| crystal | symmetry | case | functional | remark | result |
|---|---|---|---|---|---|
| RuSc2Si2 | C2/m | r2SCAN-optimized geometry with lattice parameters b < c < a | PBEsol + Boltzmann transport with a constant relaxation time | the same calculation in r2SCAN missed its lab check on Hall coefficients for a constant mean free path; a component's sign depends on the scattering that is assumed; so anisotropic that a polycrystal's value can lie far from the mean | low-field ordinary Hall constant at 295 K, averaged over field directions (positive if hole-like) 5.44 ×10⁻¹⁰ m³/C |
| Ca2Pd3Sb4 | I4/mmm | geometry optimized at the r²SCAN level | r2SCAN + Boltzmann transport with a constant relaxation time | this method missed its lab check on Hall coefficients for a constant mean free path; a component's sign depends on the scattering that is assumed; may not be converged; so anisotropic that a polycrystal's value can lie far from the mean | low-field ordinary Hall constant at 295 K for a field applied along the a direction (positive if hole-like) 2.08 ×10⁻¹⁰ m³/C; ordinary weak-field Hall coefficient at 295 K with the field along the c axis (negative for electron-like carriers) -3.06 ×10⁻¹⁰ m³/C; low-field ordinary Hall constant at 295 K, averaged over field directions (positive if hole-like) 0.366 ×10⁻¹⁰ m³/C |
| Nb2Te3 | C2/m | r2SCAN-optimized geometry with lattice parameters b < c < a | PBEsol + Boltzmann transport with a constant relaxation time | the same calculation in r2SCAN missed its lab check on Hall coefficients for a constant mean free path; without dispersion, so weakly bound layers or chains may lie too far apart; the mean Hall coefficient's sign depends on the scattering that is assumed; so anisotropic that a polycrystal's value can lie far from the mean | low-field ordinary Hall constant at 295 K, averaged over field directions (positive if hole-like) 0.151 ×10⁻¹⁰ m³/C |
| calcium diantimonide (CaSb2) | P21/m | r²SCAN meta-GGA geometry, axes labelled c, a, b from longest to shortest | PBEsol + Boltzmann transport with a constant relaxation time | the same calculation in r2SCAN missed its lab check on Hall coefficients for a constant mean free path; without dispersion, so weakly bound layers or chains may lie too far apart; a component's sign depends on the scattering that is assumed; so anisotropic that a polycrystal's value can lie far from the mean | low-field ordinary Hall constant at 295 K, averaged over field directions (positive if hole-like) 13.9 ×10⁻¹⁰ m³/C |
| purple gold (AuAl2) | - | geometry optimized at the r²SCAN level | PBEsol + Boltzmann transport with a constant relaxation time | the same calculation in r2SCAN missed its lab check on Hall coefficients for a constant mean free path | 295 K ordinary Hall coeff. (low field, − for electrons, + for holes) 1.58 ×10⁻¹⁰ m³/C |
| V3Zn2N | P4132 | r2SCAN structure | LAK + Boltzmann transport with a constant relaxation time | the same calculation in r2SCAN missed its lab check on Hall coefficients for a constant mean free path | 295 K ordinary Hall coeff. (low field, − for electrons, + for holes) -17.5 ×10⁻¹⁰ m³/C |
| HfPdSi | Pnma | r2SCAN structure, axes b < a < c | LAK + Boltzmann transport with a constant relaxation time | the same calculation in r2SCAN missed its lab check on Hall coefficients for a constant mean free path; its Fermi surface is small, so slight doping could change this greatly; the mean Hall coefficient's sign depends on the scattering that is assumed | low-field ordinary Hall constant at 295 K for a field applied along the a direction (positive if hole-like) -63.9 ×10⁻¹⁰ m³/C; initial slope dρ_H/dB of the ordinary Hall resistivity for B ∥ b at 295 K (negative if electron-like) 74.9 ×10⁻¹⁰ m³/C; ordinary weak-field Hall coefficient at 295 K with the field along the c axis (negative for electron-like carriers) -6.45 ×10⁻¹⁰ m³/C; low-field ordinary Hall constant at 295 K, averaged over field directions (positive if hole-like) 1.52 ×10⁻¹⁰ m³/C |
| B2La3N4 | Immm | relaxed using the r2SCAN functional, a the shortest axis and c the longest | PBEsol + Boltzmann transport with a constant relaxation time | the same calculation in r2SCAN missed its lab check on Hall coefficients for a constant mean free path; a component's sign depends on the scattering that is assumed; so anisotropic that a polycrystal's value can lie far from the mean | low-field ordinary Hall constant at 295 K for a field applied along the a direction (positive if hole-like) -14.4 ×10⁻¹⁰ m³/C; initial slope dρ_H/dB of the ordinary Hall resistivity for B ∥ b at 295 K (negative if electron-like) 7.18 ×10⁻¹⁰ m³/C; ordinary weak-field Hall coefficient at 295 K with the field along the c axis (negative for electron-like carriers) -3.50 ×10⁻¹⁰ m³/C; low-field ordinary Hall constant at 295 K, averaged over field directions (positive if hole-like) -3.58 ×10⁻¹⁰ m³/C |
| AuLi3 | Fm-3m | geometry optimized at the r²SCAN level | LAK + Boltzmann transport with a constant mean free path | the same calculation in r2SCAN missed its lab check; the lattice has imaginary phonons at 295 K in one or more functionals; the mean Hall coefficient's sign depends on the scattering that is assumed | 295 K ordinary Hall coeff. (low field, − for electrons, + for holes) -0.121 ×10⁻¹⁰ m³/C |
| hcp thallium metal | - | geometry optimized at the r²SCAN level | r2SCAN + Boltzmann transport with a constant mean free path | this method missed its lab check | low-field ordinary Hall constant at 295 K for a field applied along the a direction (positive if hole-like) -1.01 ×10⁻¹⁰ m³/C; ordinary weak-field Hall coefficient at 295 K with the field along the c axis (negative for electron-like carriers) -1.55 ×10⁻¹⁰ m³/C; low-field ordinary Hall constant at 295 K, averaged over field directions (positive if hole-like) -1.19 ×10⁻¹⁰ m³/C |
| Ca4In2N | I41/amd | geometry optimized at the r²SCAN level | LAK + Boltzmann transport with a constant mean free path | the same calculation in r2SCAN missed its lab check; so anisotropic that a polycrystal's value can lie far from the mean | low-field ordinary Hall constant at 295 K for a field applied along the a direction (positive if hole-like) 16.7 ×10⁻¹⁰ m³/C; ordinary weak-field Hall coefficient at 295 K with the field along the c axis (negative for electron-like carriers) 5.84 ×10⁻¹⁰ m³/C; low-field ordinary Hall constant at 295 K, averaged over field directions (positive if hole-like) 13.1 ×10⁻¹⁰ m³/C |
| D022 vanadium trialuminide | - | - | r2SCAN + Boltzmann transport with electron-phonon scattering | this method missed its lab check on Hall coefficients for a constant mean free path | low-field ordinary Hall constant at 295 K for a field applied along the a direction (positive if hole-like) -123 ×10⁻¹⁰ m³/C; ordinary weak-field Hall coefficient at 295 K with the field along the c axis (negative for electron-like carriers) 10.2 ×10⁻¹⁰ m³/C; low-field ordinary Hall constant at 295 K, averaged over field directions (positive if hole-like) -78.5 ×10⁻¹⁰ m³/C; phonon-limited μH at 295 K (from directional averages) 240 cm² V⁻¹ s⁻¹ |
| CuMg4Y | Cmmm | crystal structure from r2SCAN, cell edges c, a, b in order of increasing length | r2SCAN + Boltzmann transport with a constant relaxation time | this method missed its lab check on Hall coefficients for a constant mean free path; a component's sign depends on the scattering that is assumed; so anisotropic that a polycrystal's value can lie far from the mean | low-field ordinary Hall constant at 295 K for a field applied along the a direction (positive if hole-like) -0.428 ×10⁻¹⁰ m³/C; initial slope dρ_H/dB of the ordinary Hall resistivity for B ∥ b at 295 K (negative if electron-like) 0.259 ×10⁻¹⁰ m³/C; ordinary weak-field Hall coefficient at 295 K with the field along the c axis (negative for electron-like carriers) -1.13 ×10⁻¹⁰ m³/C; low-field ordinary Hall constant at 295 K, averaged over field directions (positive if hole-like) -0.432 ×10⁻¹⁰ m³/C |
| B1 scandium antimonide | - | - | PBEsol + Boltzmann transport with electron-phonon scattering | the same calculation in r2SCAN missed its lab check on Hall coefficients for a constant mean free path; without dispersion, so weakly bound layers or chains may lie too far apart | 295 K ordinary Hall coeff. (low field, − for electrons, + for holes) 3.87 ×10⁻¹⁰ m³/C; phonon-limited Hall mobility μH at 295 K 26 cm² V⁻¹ s⁻¹ |
| Ni2TaTe3 | P21/m | r²SCAN meta-GGA geometry, axes labelled c, a, b from longest to shortest | HSE06 + Boltzmann transport with a constant mean free path | the same calculation in r2SCAN missed its lab check; without dispersion, so weakly bound layers or chains may lie too far apart; the mean Hall coefficient's sign depends on the scattering that is assumed; so anisotropic that a polycrystal's value can lie far from the mean; numerically unsure, as it hardly conducts in one direction | low-field ordinary Hall constant at 295 K, averaged over field directions (positive if hole-like) 9.11 ×10⁻¹⁰ m³/C |
| BaNb4O6 | P4/mmm | geometry optimized at the r²SCAN level | HSE06 + Boltzmann transport with a constant mean free path | the same calculation in r2SCAN missed its lab check | low-field ordinary Hall constant at 295 K for a field applied along the a direction (positive if hole-like) -2.56 ×10⁻¹⁰ m³/C; ordinary weak-field Hall coefficient at 295 K with the field along the c axis (negative for electron-like carriers) -0.894 ×10⁻¹⁰ m³/C; low-field ordinary Hall constant at 295 K, averaged over field directions (positive if hole-like) -2.00 ×10⁻¹⁰ m³/C |